{"compound": "α-ThSi2-type LaSi2", "space_group": "I41/amd", "method": "rev-vdW-DF2", "volume [Å³ per atom]": 22}
{"compound": "TiNbWAl", "space_group": "Cmm2", "method": "TM", "near-Fermi-level density of states (DOS, window half-width ≈ 0.4 eV) [states/eV per atom]": 0.575}
{"compound": "CsPbCO3F", "space_group": "P-6m2", "method": "DFT (LDA)", "lowest Γ-point phonon frequency excluding acoustic modes (imaginary reported as negative) [1/cm]": 63.11}
{"compound": "Sn₂Se₃Te", "space_group": "No. 156", "method": "rev-vdW-DF2", "remark": "without LO-TO splitting", "ω_max(Γ) [1/cm]": 222}